Calculated properties

Compound; Symmetry; System; Functional; Result
strontium silver silicide (SrAg2Si2); I4/mmm, no. 139; (100) slab, slab thickness = 8.6 Å; DFT-LDA; workfunction 4.15 eV
Ag; -; (10-10) film, roughly 10 Å in thickness, outermost Ag sites occupied by Cu; PW91; workfunction 4.50 eV
MoSeTe; Pm; sheet, 1 layer; HSE06 hybrid DFT; ionisation energy 5.34 eV
corundum-type Ga2O3; -; neutral Ga vacancy defect, supercell size: 40 atoms, chemical potential limit: O-rich; MACE-MPA-0 (machine-learned potential); ΔE_f 4.06 eV